Calculated properties

When a C atom (in CH3Al; bonded to 3 H and Al) of reacted AlMe3 (split into CH3Al (on Co) and 2 × CH3 (on Co)) on Co(0001) (clean surface) (coverage 1.19 per nm²) is calculated with r2SCAN ΔSCF on r2SCAN+rVV10 geometries (remark: not checked against measurements; other products may be lower; the hole is probably overscreened in this small cell), the vacuum-referenced C 1s BE shift (adsorbate-free substrate's work function added) from the vapor-phase AlMe3 value for C with bonds to 3 H and Al is -0.63 eV and the final-state (screening) part of the C 1s shift (relative to C bonded to 3 H and Al in gaseous AlMe3, after adding the adsorbate-free surface's work function) is -2.03 eV. When a C atom (in C4H10OSi; bonded to 2 H, C and Si) of the adsorbed product of the step O-H* + O-Si(nPr)(OMe)2* → (O)2Si(nPr)(OMe)* + MeOH (earlier: Si(nPr)(OMe)3 binds at O-H and loses OMe as MeOH) on SiO$_2$ (amorphous, 4.1 surface OH per nm²) (coverage 0.69 per nm²) is calculated with r2SCAN ΔSCF on r2SCAN+rVV10 geometries (remark: not checked against measurements; one small patch, and a learned potential made the glass; the surface is metastable, as it has a lower form; the product may have lower forms), the core-level C 1s binding-energy shift (relative to C bonded to 2 H, C and Si in gaseous Si(nPr)(OMe)3) is 0.44 eV, the initial-state part of the C 1s shift (relative to C bonded to 2 H, C and Si in gaseous Si(nPr)(OMe)3) is 1.00 eV and the final-state (screening) part of the C 1s shift (relative to C bonded to 2 H, C and Si in gaseous Si(nPr)(OMe)3) is -0.56 eV. When a C atom (bonded to 2 H, O and C) of intact adsorbed BuOH on Mo(110) with half a monolayer of O adsorbed at three-fold hollows in a (2×1) pattern (coverage 0.89 per nm²) is calculated with PBEsol ΔSCF on r2SCAN+rVV10 geometries (remark: not checked against measurements), the core-level C 1s binding-energy shift (relative to C bonded to 2 H, O and C in gaseous BuOH, after adding the adsorbate-free surface's work function) is -0.46 eV. We ran PBEsol ΔSCF on r2SCAN+rVV10 geometries on a C atom (in C2H6Al; bonded to 3 H and Al, and to Ru of the surface) of reacted AlMe3 (split into C2H6Al (on O and Ru) and CH3 (on Ru)) on Ru(0001) surface with a 1/4 ML p(2×2) oxygen adlayer in hcp hollow sites (coverage 0.99 per nm²) (remark: not checked against measurements; other products may be lower) and found that its vacuum-referenced C 1s BE shift (adsorbate-free substrate's work function added) from the vapor-phase AlMe3 value for C with bonds to 3 H and Al is -0.81 eV. We ran r2SCAN ΔSCF on r2SCAN+rVV10 geometries on a C atom (bonded to H, N and C; one of 2 alike) of intact adsorbed pyridine on AlN(10$\bar{1}$0) (clean surface) (coverage 1.08 per nm²) (remark: not checked against measurements; less sure, as electrons probably drifted into a level that the hole pulls down) and found that its core-level C 1s binding-energy shift (relative to C bonded to H, N and C in gaseous pyridine) is -0.04 eV and its final-state (screening) part of the C 1s shift (relative to C bonded to H, N and C in gaseous pyridine) is -1.48 eV. We ran r2SCAN ΔSCF on r2SCAN+rVV10 geometries on a C atom (in CF; bonded to F, and to 2 Si and 2 Co of the surface) of reacted CF2 (split into CF (on Co and Si) and F (on Si)) on adsorbate-free (111) surface of CoSi$_2$ with Si/Co/Si as its top three atomic layers (coverage 0.91 per nm²) (remark: not checked against measurements; other products may be lower) and found that its ΔE$_B$(C 1s) relative to C bound to 2 F in CF$_2$(g), with the adsorbate-free work function φ added to the Fermi-referenced E$_B$ is -8.29 eV, its C 1s binding-energy shift excluding final-state relaxation, with the pre-adsorption surface work function added (reference: C bonded to 2 F in gas-phase CF$_2$) is -2.36 eV and its relaxation contribution to the C 1s chemical shift relative to C bonded to 2 F in the free CF$_2$ molecule, after addition of the adsorbate-free substrate's work function is -5.93 eV. We ran r2SCAN ΔSCF on r2SCAN+rVV10 geometries on a C atom (bonded to 3 H and Al; one of 3 alike) of intact adsorbed AlMe3 on hydroxylated alpha-phase Al$_2$O$_3$ (0001) with 15.3 × 10¹⁴ bridging OH groups per cm² (coverage 0.73 per nm²) (remark: not checked against measurements) and found that its chemical shift of the carbon 1s binding energy relative to carbon bound to 3 H and Al in vapour-phase trimethylaluminium is -1.81 eV, its ΔBE_initial(C 1s) vs. C bonded to 3 H and Al in AlMe3(g) is -0.88 eV and its final-state (screening) part of the C 1s shift (relative to C bonded to 3 H and Al in gaseous AlMe3) is -0.93 eV. We ran PBEsol ΔSCF on r2SCAN+rVV10 geometries on a C atom (bonded to 2 H and 2 C) of intact adsorbed EtCOOH on bare Pnma-NiSi(010) (shortest cell edge along b) (coverage 0.89 per nm²) (remark: not checked against measurements; the thin slab distorts; the surface is metastable, as it has a lower form; at best metastable, as a reacted form is lower; a bond of the surface opens) and found that its core-level C 1s binding-energy shift (relative to C bonded to 2 H and 2 C in gaseous EtCOOH, after adding the adsorbate-free surface's work function) is -1.95 eV. When a C atom (bonded to 3 H and C) of intact adsorbed EtSH on clean Si(100)-p(2×2) with buckled dimers (coverage 0.85 per nm²) is calculated with HSE06 ΔSCF on r2SCAN+rVV10 geometries (remark: not checked against measurements; at best metastable, as a reacted form is lower), the E$_b$(C 1s) − E$_b$(1s of C bonded to 3 H and C in gaseous EtSH) is -0.40 eV. We ran HSE06 ΔSCF on r2SCAN+rVV10 geometries on a C atom (in C5H8O2; bonded to O and 2 C, and to Ge of the surface) of reacted acetylacetone (enol) (inserted into a surface Ge-Si bond) on Si$_{0.5}$Ge$_{0.5}$(100) surface with OH bound to the Si atom and H to the Ge atom of each dimer, on alternating sides of the row (coverage 0.82 per nm²) (remark: not checked against measurements; one random arrangement of the alloy; other products may be lower) and found that its E$_B$(C 1s) − E$_B$(C 1s of Hacac gas, site bonded to O and 2 C with heavy atoms at 1.25, 1.43 and 1.50 Å) is -2.52 eV. We ran r2SCAN ΔSCF on a defect pair of a C-on-Si antisite and a Cl atom occupying a C lattice site in 4H-carborundum (4H polytype, charge +1, on the C site with 4 Si at 1.88 to 1.90 Å and the Si site with 4 C at 1.88 to 1.89 Å, atom: C with 3 C at 1.61 to 1.62 Å, part of the defect) (remark: such values missed their lab check) and found that its C 1s binding energy minus its site-averaged value in the defect-free lattice is 1.52 eV, its initial-state C 1s binding-energy shift with respect to the C site average in the pristine crystal is 2.11 eV and its final-state contribution to the C 1s core-level shift relative to the average over C sites in the perfect crystal is -0.59 eV. We ran RPBE ΔSCF on r2SCAN+rVV10 geometries on a C atom (in C2H3O; bonded to O and C, and to Ta of the surface) of reacted acetic acid (split into C2H3O (on Ta) and OH (on Ta)) on distorted cubic TaN(100) without adsorbates (coverage 0.65 per nm²) (remark: not checked against measurements; the thin slab distorts; the surface is metastable, as it has a lower form; the slab is probably too thin, so it may be 0.4 eV off; other products may be lower) and found that its binding-energy shift ΔE$_B$ of the C 1s level from that of C bound to 2 O and one C in gaseous AcOH after addition of the adsorbate-free surface's work function φ is -7.41 eV. When a C atom (bonded to 3 H and C; one of 2 alike) of intact adsorbed iPrOH on bare TiN(100) (coverage 0.86 per nm²) is calculated with RPBE ΔSCF on r2SCAN+rVV10 geometries (remark: not checked against measurements; the hole is probably overscreened in this small cell), the core-level C 1s binding-energy shift (relative to C bonded to 3 H and C in gaseous iPrOH, after adding the adsorbate-free surface's work function) is -1.61 eV. When a C atom (bonded to 3 H and In; one of 3 alike) of intact adsorbed InMe3 on β-Si3N4(0001) with 6.0 NH2 and 6.0 NH per nm² (coverage 0.67 per nm²) is calculated with r2SCAN ΔSCF on r2SCAN+rVV10 geometries (remark: not checked against measurements), the C 1s core-level shift (CLS) referenced to C with 3 H and one In as bonded neighbors in the free TMIn molecule is -2.17 eV, the initial-state part of the C 1s shift (relative to C bonded to 3 H and In in gaseous InMe3) is -1.21 eV and the final-state (screening) part of the C 1s shift (relative to C bonded to 3 H and In in gaseous InMe3) is -0.96 eV. We ran PBEsol ΔSCF on r2SCAN geometries on C on N's site next to a vacancy of N in BN (space group F-43m) (charge +2, atom: C with 4 B at 1.48 to 1.64 Å, part of the defect) (remark: such values missed their lab check) and found that its C 1s BE shift referenced to the carbon-on-nitrogen defect with charge -1 is 2.48 eV. When a Ge-vacancy complex in carbon (space group No. 227) (charge -2, atom: C with 3 C at 1.51 to 1.53 Å and 1 Ge at 2.00 Å, 2.0 Å from the defect) is calculated with r2SCAN ΔSCF (remark: such values missed their lab check), the ΔBE(C 1s) vs. defect-free bulk is -3.57 eV, the initial-state contribution to the C 1s core-level shift relative to the perfect crystal is -3.39 eV and the final-state relaxation contribution to the C 1s BE shift from the perfect-lattice value is -0.18 eV. We ran r2SCAN ΔSCF on r2SCAN+rVV10 geometries on a C atom (bonded to 3 H and O) of intact adsorbed MeOH on Ta(110) (clean surface) (coverage 0.81 per nm²) (remark: not checked against measurements; at best metastable, as a reacted form is lower) and found that its core-level C 1s binding-energy shift (relative to C bonded to 3 H and O in gaseous MeOH, after adding the adsorbate-free surface's work function) is -1.10 eV, its initial-state part of the C 1s shift (relative to C bonded to 3 H and O in gaseous MeOH, after adding the adsorbate-free surface's work function) is 2.04 eV and its final-state (screening) part of the C 1s shift (relative to C bonded to 3 H and O in gaseous MeOH, after adding the adsorbate-free surface's work function) is -3.14 eV. When a C atom (bonded to H and 2 C, and to 2 Ru of the surface) of intact adsorbed Ru(EtCp)2 on bare RuAl(110) (coverage 1.00 per nm²) is calculated with PBEsol ΔSCF on r2SCAN+rVV10 geometries (remark: not checked against measurements; partly dissociated, with a bond stretched by over 18%; at best metastable, as a reacted form is lower), the C 1s core-level shift (CLS), vacuum-aligned by adding the adsorbate-free surface's work function, referenced to C bonded to H, 2 C and Ru in an isolated Ru(EtCp)2 molecule (heavy-neighbour distances 1.43, 1.43 and 2.18 Å) is -0.45 eV. We ran HSE06 ΔSCF on r2SCAN+rVV10 geometries on a C atom (in CH3; bonded to 3 H, and to O of the surface) of reacted CH2 (turned into CH3 (with H from the slab, on O)) on HfO$_2$ (amorphous, 6.7 surface OH per nm²) (coverage 0.84 per nm²) (remark: not checked against measurements; one small patch, and a learned potential made the glass; other products may be lower) and found that its E$_B$(C 1s) − E$_B$(C 1s of C bonded to 4 H in gas-phase CH$_4$) is -0.26 eV. We ran HSE06 ΔSCF on a C atom (bonded to 2 O at 1.37 to 1.39 Å and 2 Si at 1.90 to 1.92 Å; bonded to the added O; 0.5 Å into the 4H-SiC from the interface at the C face (000-1) of 4H-SiC) at interstitial O (charge 0; 0.5 Å into the 4H-SiC from the interface at the C face (000-1) of 4H-SiC) in a stack of nitrided SiO$_2$ on the (0001) and (000-1) faces of 4H-SiC (remark: atoms' shifts narrowly missed their lab check; one small model of the interface; a lower structure may be missing) and found that its C 1s core-level shift (CLS) referenced to the same atom in the defect-free cell is 1.52 eV. We ran r2SCAN ΔSCF on r2SCAN+rVV10 geometries on a C atom (bonded to 3 H and C; 3.7 Å above the adsorbate-free surface's top heavy atom) of intact adsorbed iPrOH on NiAl(110) (clean surface) (coverage 1.08 per nm²) (remark: not checked against measurements; the hole is probably overscreened in this small cell) and found that its core-level C 1s binding-energy shift (relative to C bonded to 3 H and C in gaseous iPrOH, after adding the adsorbate-free surface's work function) is -0.44 eV and its final-state (screening) part of the C 1s shift (relative to C bonded to 3 H and C in gaseous iPrOH, after adding the adsorbate-free surface's work function) is -1.67 eV. When a C atom (in C5HF6O2; bonded to H and 2 C) of reacted hexafluoroacetylacetone (enol) (split into C5HF6O2 (on Ti) and H (on O)) on pristine (101) facet of anatase TiO$_2$ (coverage 0.86 per nm²) is calculated with HSE06 ΔSCF on r2SCAN+rVV10 geometries (remark: not checked against measurements; other products may be lower), the C 1s core-electron binding energy shift (ΔCEBE) relative to C bonded to H and 2 C in the free Hhfac molecule is -1.52 eV. We ran PBEsol ΔSCF on r2SCAN+rVV10 geometries on a C atom (bonded to 2 F and C, and to Ir of the surface) of intact adsorbed hexafluorobutadiene on p(2×2)-O/Ir(111) (0.25 ML, fcc hollow) (coverage 0.98 per nm²) (remark: not checked against measurements; at best metastable, as a reacted form is lower; a bond of the surface opens) and found that its binding-energy shift ΔE$_B$ of the C 1s level from that of C bound to 2 F and one C in gaseous C$_4$F$_6$ after addition of the adsorbate-free surface's work function φ is -2.53 eV.